With DD-PBE0 on HSE06 geometries, we obtain for the H-F pair (H_i–F_i) in monoclinic O2Zr in P21/c (charge -1, spin 1/2, about C1 symmetry, nucleus: Zr with 7 O at 2.06 to 2.28 Å, 3.34 Å from the atom with the most spin) (remark: hardly checked against measurements for such a metal; this charge is never the stable one; the orbital term is left out, and may be large; the isotropic part lacks core polarization) an axial hyperfine parameter b of ⁹¹Zr (defined by A∥ = a + 2b) of -1.20 MHz.